We ran PBEsol on orthorhombic Zr₃Nb₃N₄O₆ (Amm2, No. 38) and found that its formation energy is -2.28 eV per atom.

We ran HSE06 on BaPdAs (P-6m2) and found that its formation energy is -1.11 eV per atom.

We ran HSE06+D3(BJ) on tetragonal MgGeO₂ (I4mm, No. 107) and found that its formation energy is -1.84 eV per atom.

When rhombohedral ZrGeO₄ (R3̄m, No. 166) is calculated with PBEsol, the formation energy is -2.26 eV per atom.